compound, system, theory, remark, energy relative to the bulk wurtzite (P63mc) phase and free H2O at 0 K [meV per cation]
free-standing wurtzite (P6_3mc) AlN(11-20) slab with 10 cation layers, "4 H2O(ads) per side per cell, cell area 27 Å²", r2SCAN+rVV10, not checked against measurements, -455.5